## Pd4Ag (space group R-3m), +2% uniaxial strain along [11-20], other dimensions held
r2SCAN results
calculated E_gap: 0.00 eV

## Sr2BiTaO6 (space group Fm-3m), on the lattice of Ba2BiTaO6
DD-r²SCANH results
calculated E_gap: 4.01 eV

## tetragonal TiNi₆Ge (space group P4/mmm)
HSE06 results
calculated E_gap: 0.00 eV

## rhombohedral C₄Br₆ (space group R3̄m), under 4.5 GPa
LDA results
calculated E_gap: 1.90 eV

## hexagonal MgBi₂N (space group P6₃/mmc)
r2SCAN results
calculated E_gap: 0.00 eV

## B2 RhIn, +1.5% uniaxial deformation along [111]
HSEsol results
calculated E_gap: 0.00 eV

## monoclinic BiSbSeTe₂ (space group C2)
HSE06 results
calculated E_gap: 0.33 eV

## tetragonal CoPd₄Al₅ (space group P4/mmm)
r2SCAN results
calculated E_gap: 0.00 eV

## tetragonal ordered In₀.₂Sc₀.₈N (space group I4/m), -0.75% (001) biaxial strain
r2SCAN results
calculated E_gap: 1.32 eV

## orthorhombic CaMg₂CdTe₃Se (space group Cmcm)
sX-LDA results
calculated E_gap: 0.35 eV

## HfZr3Co4Pt4In4 (space group P-43m)
LAK results
calculated E_gap: 0.00 eV

## hexagonal RbPbBi (space group P6₃mc), +1% (112̄0) biaxial strain
GLLB-SC results
calculated E_gap: 0.44 eV

## rhombohedral In₂Al₅Sb₆As (space group R3m), -3% (0001) biaxial strain
PBEsol results
calculated E_gap: 0.00 eV

## orthorhombic Ir₂AgRu₄ (space group Imm2)
PBEsol+DMFT results
calculated E_gap: 0.00 eV

## orthorhombic SnZn₃S₂Se₂ (space group Cmm2)
HSE06 results
calculated E_gap: 0.99 eV

## tetragonal Sc₅RhPd₄ (space group P4/mmm), +2% (100) biaxial strain
PBEsol results
calculated E_gap: 0.00 eV